Simulation summary

[MACE-MPA-0 (machine-learned potential)] Ca2GeHfO6 (Fm-3m): K_0 = 171 GPa
[DFT-PBEsol] Mg2AgAu (P4/mmm): K_0 = 84 GPa
[DFT (r2SCAN)] BaFe2LaO6 (Fm-3m) (remark: doubtful): K_0 = 158 GPa
[DFT-PBEsol] ordered CsAg2Cl2I0.5Br0.5 (Pm): K_0 = 10 GPa